Q: What does RPBE give for an isolated Al adatom on strained Co(0001) (in-plane ε$_{xx}$ = ε$_{yy}$ = −1.5%)?
A: The nearest-neighbour distance to Co at the preferred adsorption site is 2.42 Å, the vertical distance above the outermost atom of the clean surface, at the minimum-energy site is 1.94 Å, the Bader charge at the lowest-energy site is 0.85 e, the adatom local spin magnetic moment, magnitude, by Hirshfeld analysis at the energetically most favorable site is 0.06 μ_B and the E$_{hcp}$ − E$_{fcc}$ is 0.024 eV.